We ran harmonic transition-state theory on RPBE//rev-vdW-DF2 on the splitting of adsorbed MoO$_{2}$Br into adsorbed MoO$_{2}$ and one bromine adatom on the silicon-terminated (10$\bar{1}$1) plane of hexagonal MoSi$_{2}$ and found that its log10 of the forward rate constant in s⁻¹ (200 °C) is 4.9, its log10 of the forward rate constant in s⁻¹ (300 °C) is 6.2 and its log10 of the forward rate constant in s⁻¹ (400 °C) is 7.1. When Mo(CO)6-adsorbed hydroxylated m-ZrO2 (-111) surface, 4.5 bridging OH groups/nm² (molecularly adsorbed at 0.75 per nm²) is calculated with RPA+rSE@PBEsol//r2SCAN+rVV10 (remark: not checked against measurements), the adsorption energy (negative if bound) is -0.71 eV. When the reaction Rh(s) + O2(g) → RhO2(s) is calculated with r2SCAN+rVV10//rev-vdW-DF2 (remark: not checked against measurements), the electronic reaction energy is -3.03 eV, the reaction free energy with each gas at 1 bar (200 °C) is -2.04 eV, the reaction free energy with each gas at 1 bar (300 °C) is -1.85 eV and the reaction free energy with each gas at 1 bar (400 °C) is -1.66 eV. When a Ga atom (bonded to 5 O; 3.54 Å from the defect) at interstitial H (charge -1; as H on metal; nearest metals Ga at 1.6 Å, In at 2.2 Å, Zn at 2.5 Å, In at 3.4 Å and Ga at 3.5 Å) in amorphous In-Ga-Zn oxide (In:Ga:Zn = 1:1:4) is calculated with r²SCAN (remark: such values missed their lab check; a learned potential made the glass; usually not the lowest form at this charge; includes a lasting rearrangement of the glass), the quadrupole coupling C_Q of ⁷¹Ga is 15.2 MHz and the field-gradient asymmetry η is 0.55. When an Ir self-adatom on Ir(111) with 25 at.% Zr in the outermost layer is calculated with transition-state theory on r2SCAN+rVV10 (remark: not checked against measurements; functionals disagree on its spin; the added element's arrangement is assumed), the rate per path of hopping in the easiest direction (25 °C) is 0.020 s⁻¹, the rate per path of hopping in the easiest direction (100 °C) is 12 s⁻¹, the rate per path of hopping in the easiest direction (250 °C) is 19000 s⁻¹ and the rate per path of hopping in the easiest direction (400 °C) is 1.1e+06 s⁻¹. We ran PBEsol (partly with r2SCAN force constants) + T-matrix and Boltzmann transport on C replacing As in zinc-blende boron monoarsenide (charge state -1, free-carrier scattering neglected) (remark: the same calculation in r2SCAN missed its lab check on dopants that give free carriers; from a small supercell, whose images affect the defect strongly) and found that its threshold defect concentration (lowering the lattice thermal conductivity at 300 K by 10%) is 8.9e+17 cm⁻³ and its threshold defect concentration (lowering the lattice thermal conductivity at 300 K by 50%) is 1e+19 cm⁻³. When the H-O pair ($\mathrm{H_{i}}$–$\mathrm{O_{i}}$) in indium gallium zinc oxide (space group P2/m) (Ga and Zn ordered in rows, charge 0, spin 1/2, about C1 symmetry, nucleus: Ga with 5 O at 1.84 to 2.17 Å, 3.58 Å from the atom with the most spin) is calculated with DD-PBE0 on HSE06 geometries (remark: this charge is never the stable one; the isotropic part lacks core polarization), the isotropic ⁶⁹Ga hyperfine coupling a is -18.8 MHz and the axial ⁶⁹Ga hyperfine coupling b (A∥ = a + 2b) is 2.15 MHz. When an In atom (bonded to 6 O; 3.62 Å from the defect) at an O vacancy holding one H (charge +1; as H on metal; the missing O was bonded to 3 In; nearest metals In at 1.6 Å, In at 2.2 Å, In at 2.4 Å, In at 3.1 Å and In at 3.8 Å) in amorphous form of In$_{2}$O$_{3}$ is calculated with HSE06 on r2SCAN geometries (remark: such values missed their lab check, which had only other elements; a learned potential made the glass; includes a lasting rearrangement of the glass), the quadrupole coupling C_Q of ¹¹⁵In is 212 MHz. When a surface O atom (bonded to 2 Hf, and to Ga of the adsorbate; level with the adsorbate-free surface's top heavy atom) beside intact adsorbed GaEt3 on bare monoclinic HfO2(-111) (coverage 0.76 per nm²) is calculated with HSE06 ΔSCF on r2SCAN+rVV10 geometries (remark: its lab check passed, but had no case like this), the core-level O 1s binding energy (from the vacuum level of the adsorbate-free surface, calibrated to one measured line) is 534.84 eV and the core-level O 1s binding-energy shift (relative to the substrate's own line) is -0.64 eV. We ran RPBE//rev-vdW-DF2 on splitting of CH$_{3}$C(C)CHC(CH$_{3}$)CO* into co-products CH$_{3}$C(C)CHCCH$_{3}$* and CO* on the (0001) face of ruthenium (remark: not checked against measurements) and found that its reaction energy (each species adsorbed separately) is -0.47 eV. We ran B3LYP-D4/C-PCM on the first transition state in the aqueous oxidation of the Si-Si bond of Si(OH)2-Si on an edge of a ten-atom cage cut from silicon and capped with H, as on a (100) face (a cluster model of silicon) by H2O2 (3 further explicit waters, etchant at 1 mol/L, multistep oxidation; at this point: Si-O forms and H transfer) and found that its Si-Si distance (bond to the leaving group) is 2.375 Å, its magnitude of the imaginary frequency is 491 cm-1, its Si-O distance (forming bond) is 2.012 Å and its angle between the forming bond and the bond to the leaving group is 82 degrees. When the reaction Mo((CH3)3CN)2(NH)* → Mo((CH3)3CN)(NH)* + (CH3)3CN* on Mo/N-terminated β-Mo2N(001) is calculated with optB88-vdW//rev-vdW-DF2 (remark: the same calculation in rev-vdW-DF2 missed its lab check; the program warned about an electronic state), the activation barrier from the adsorbed reactant is 1.08 eV. We ran ωB97X-D3(BJ) on gaseous WF5(NHtBu) (name: (tert-butylamido)pentafluorotungsten) and found that its Hirshfeld charge on the W atom is 0.90 e, its least positive Hirshfeld charge on one F atom is -0.22 e, its most positive Hirshfeld charge on one F atom is -0.15 e and its Hirshfeld charge on the tert-butylamido ligand is 0.06 e. We ran LAK on r2SCAN geometries on a Ga atom (bonded to 4 O; to 5 O without the defect; 3.68 Å from the defect) at interstitial H (charge -1; as H on metal; nearest metals Ga at 1.6 Å, Ga at 2.9 Å, Ga at 3.1 Å, In at 3.2 Å and In at 3.2 Å) in amorphous multicomponent oxide with In, Ga and Zn cations in a mole ratio of 1:4:1 (remark: such values missed their lab check; a learned potential made the glass; usually not the lowest form at this charge; includes a lasting rearrangement of the glass; the sign means little, as η is near 1) and found that its quadrupole coupling C_Q of ⁷¹Ga is -20.9 MHz. When MoCl5 adsorbed on a full inhibitor layer of butyltrihydroxysilane (bound by Si(nBu)(OH)3 + H* → SiC4H11O2* + H2O; 2.8 per nm²) on a-SiO$_{2}$ (4.1 OH/nm²) (lateral cell area 1.45 nm², under 10 Pa of gas) is calculated with transition-state theory on rev-vdW-DF2//r2SCAN+rVV10 (remark: not checked against measurements; one patch of a glass that a learned potential made; the slab has a lower form; with estimated vibrations), the log10 of the equilibrium fractional coverage by the intact molecule, ignoring reactions (400 °C) is -6.6. When Ge in an interstitial position in diamond cubic elemental silicon (space group Fd$\bar{3}$m) (charge 0, atom: Si with 4 Si at 2.34 to 2.48 Å and 1 Ge at 2.54 Å, bonded to the defect's own Si) is calculated with r2SCAN ΔSCF (remark: such values missed their lab check; one k-point can split like atoms by about 0.3 eV; the frozen core may make Si's shifts 10 to 20% too large), the core-level Si 2p binding-energy shift (relative to the perfect crystal) is 0.33 eV, the initial-state part of the Si 2p shift (relative to the perfect crystal) is 0.45 eV and the final-state (screening) part of the Si 2p shift (relative to the perfect crystal) is -0.12 eV.